Simulation summary

Q: What does ωB97X-D3(BJ) give for the ligand redistribution ReF₆(g) + Si₂H₆(g) → ReHF₅(g) + SiH₃SiH₂F(g)?
A: The Re-F distance (reacting bond in the first reactant) is 1.82 Å, the Re-F Mayer bond order (reacting bond in the first reactant) is 1.07, the Hirshfeld charge on the Re in the first reactant is 0.92 e, the Si-H distance (reacting bond in the second reactant) is 1.49 Å, the Si-H Mayer bond order (reacting bond in the second reactant) is 0.95 and the Hirshfeld charge on the Si at the reaction site in the second reactant is 0.2 e.